DFT results

According to DD-RSH-CAM, the point defect Sb_Al in ordered Ga₀.₇₅Al₀.₂₅P in P-43m (chemically ordered alloy) has a nearest-neighbour Sb–P distance, charge state +2 of 2.48 Å, an off-center displacement of Sb (charge state +2) of 0.00 Å, a nearest-neighbour Sb–P distance, charge state 0 of 2.59 Å, an off-center displacement of Sb (charge state 0) of 0.26 Å, a nearest-neighbour Sb–P distance, charge state -1 of 2.57 Å and an off-center displacement of Sb (charge state -1) of 0.64 Å.

According to DD-r2SCAN, Nb_Hf–Hᵢ in monoclinic hafnium(IV) oxide (M_tot = 0 μ_B at q = +2, M_tot = 1 μ_B at q = +1, metastable state at q = +1) (remark: the pair isn't bound at some charges; the host also self-traps holes; such values missed their lab check) has a vertical emission energy for radiative hole capture at charge state +1 of 2.97 eV and a vertical hole photoionization energy of the defect in charge state +2 of 4.90 eV.

According to r2SCAN-D4/SMD//B3LYP-D4 with 12 explicit outer waters, the [Cu(H₂PO₂)(H₂O)₅]⁺ + e⁻ ⇌ [Cu(H₂PO₂)(H₂O)₂] + 3 H₂O couple in water (ligand, in any protonation state: hypophosphite) (remark: the method's mean absolute error on like measurements is 0.30 V) has an E° vs SHE of 0.05 V.

At the r2SCAN ΔSCF on r2SCAN+rVV10 geometries level, a Cl atom (bonded to H and 3 F) of intact adsorbed ClF3 on Si0.5Ge0.5(100), with OH on each dimer's Si and H on its Ge, on alternate sides of the row (coverage 0.82 per nm²) (remark: not checked against measurements; one random arrangement of the alloy; at best metastable, as a reacted form is lower; less sure, as electrons probably drifted into a level that the hole pulls down) shows a chlorine 2p3/2 core-electron binding energy shift (ΔCEBE) from Cl bonded to 3 F in gaseous ClF₃ of -6.47 eV and a screening contribution to the Cl 2p3/2 binding energy shift with respect to Cl bound to 3 F atoms in gaseous ClF₃ of -4.23 eV.

At the HSE06 ΔSCF on r2SCAN geometries level, an O atom (neighbours Ga at 1.87 Å (which has 4 O), In at 2.18 Å (5 O), In at 2.26 Å (3 O), In at 2.34 Å (6 O); 2.45 Å from the defect) at an O vacancy (charge 0; the missing O was bonded to 2 In and 1 Ga; nearest metals In at 1.4 Å, Ga at 1.8 Å, In at 2.9 Å, In at 3.3 Å and Zn at 3.5 Å) in a-InGaZnO (In:Ga:Zn = 3:1:1) (remark: not checked against measurements; a learned potential made the glass; includes a lasting rearrangement of the glass) shows an O 1s XPS binding energy shift vs. the mean over O atoms in the defect-free film of 0.65 eV.

According to PBEsol + Kubo-Greenwood, random substitution of nickel by chlorine in nickel monoaluminide in Pm-3m (c = 6.1/100 per lattice site, or 12% relative to Ni sites only, static ions, directional average) (remark: many defects may have changed form on relaxing) has a ρ_res of 96.0 μΩ-cm and a specific residual resistivity of the defects ρ0/c of 16 μΩ cm per % of sites.

According to r²SCAN, Sn migration by the vacancy mechanism in TaSi2 in P6222 (on Si's site, paired with a vacancy of Si) (remark: this method missed its lab check) has a Q at fixed vacancy concentration of 0.62 eV.

According to PBEsol on r2SCAN geometries, vacancy-mediated lanthanum diffusion in trimolybdenum silicide in Pm-3n (substitutional on the Mo site, paired with a Mo vacancy, chemical potentials limited by the elemental phases or spontaneous vacancy formation, competing compounds neglected) (remark: the same calculation in r2SCAN missed its lab check; diffusion in real samples may be far faster) has an Ea for diffusion, equilibrium cv, Mo-rich of 4.23 eV and an Ea for diffusion, equilibrium cv, Si-rich of 3.73 eV.

At the RPBE//rev-vdW-DF2 level, MoO₂Br₂* → MoOBr₂* + O* on Mo(110) precovered with 23.2 B/nm² (1.12 nm² surface supercell) (remark: a ligand has nearly left the adsorbed molecule) shows a forward barrier Ea,fwd, referenced to the adsorbed reactant of 0.15 eV.

At the TASK level, an O vacancy near the interface of amorphous HfO₂ on single-layer WS₂ (1.1 Å from interface 1 on the amorphous HfO₂ side) (remark: one site in one model; one charge is only metastable; the defect moves or rebonds away from this site; a lower structure may be missing; the same calculation in HSE06 missed its lab check) shows a thermodynamic charge transition level ε(+2/+1) relative to the valence band maximum of monolayer WS₂ of 3.73 eV.

At the r2SCAN+rVV10 level, non-polar orthorhombic (Pbcn) HfO2 with Al on 6.25% of the cation sites and W on 3.12% of the cation sites (stress-free, one quasi-random Hf29Al2WO64 cell) shows an ECN of Al of 5.9, an average bond distance of Al to its bonded neighbors of 1.955 Å, an ECN of Hf of 5.8, an average bond distance of Hf to its bonded neighbors of 2.077 Å, an ECN of W of 5.7 and an average bond distance of W to its bonded neighbors of 1.909 Å.

At the r2SCAN ΔSCF level, Cd_In–Si_In in indium monophosphide (charge 0, atom: Cd with 4 P at 2.54 to 2.61 Å, part of the defect) (remark: such values missed their lab check, which had only other elements; one k-point can split like atoms by about 0.3 eV) shows a Cd 3d core-level binding energy shift relative to substitutional Cd on the In site in charge state -1 of 0.32 eV, an initial-state contribution to the Cd 3d core-level shift relative to substitutional Cd on the In site in charge state -1 of 0.31 eV and a core-hole screening contribution to the Cd 3d binding-energy shift with respect to substitutional Cd_In with charge -1 of 0.01 eV.

At the r2SCAN ΔSCF on r2SCAN+rVV10 geometries level, an N atom (in C8H20N2Si; bonded to H, C and Si, and to Ru of the surface) of reacted SiH2(NHtBu)2 (split into C8H21N2Si (on Ru) and H (on Ru)) on bare Ru(0001) (coverage 0.63 per nm²) (remark: not checked against measurements; other products may be lower) shows a core-level N 1s binding-energy shift (relative to N bonded to H, C and Si in gaseous SiH2(NHtBu)2, after adding the adsorbate-free surface's work function) of -0.03 eV.

According to r2SCAN on r2SCAN+rVV10 geometries, the reaction Ca-O + H2 → Ca-H + H-O of one molecule with one Ca-O bond in CaMgSi₂O₆ (amorphous) (at one 2.24 Å bond picked for a low transition state, with the attacked Ca bonded to 5 O, and the leaving O to 1 Si, 1 Mg and 1 Ca at angles of 99° and 107° to the bond) (remark: the same calculation in r2SCAN+rVV10 missed its lab check on reaction energies; a learned potential made the glass; other bonds change too; the search is unsure in glasses with a metal; the attacked bond doesn't fully break) has a product-state energy with the free molecule plus empty glass as the zero of energy (negative = more stable) of 0.89 eV.

According to PBEsol on r2SCAN+rVV10 geometries, a free-standing (111) film of 6 cation layers cut from monoclinic (P21/c) ZrO2 (bare, doped with 1 Ge for Zr per 49 Å² cell, dopants in the outermost cation layer) (remark: the same calculation in r2SCAN+rVV10 missed its lab check; includes a lasting rearrangement of the host) has a Ge segregation energy relative to the film center, negative when favorable of -0.774 eV per Ge.

At the rev-vdW-DF2 on r2SCAN+rVV10 geometries level, the reaction Ge-S + NH3 → Ge-NH2 + H-S of one molecule with one Ge-S bond in GeS₂ (amorphous) (scission of a representative 2.22 Å bond, with 4 S around the attacked germanium and 2 Ge subtending 100° at the leaving sulfur) (remark: not checked against measurements; a learned potential made the glass; other bonds change too) shows an E(pre-reaction complex) − E(empty glass) − E(free molecule) of -0.02 eV.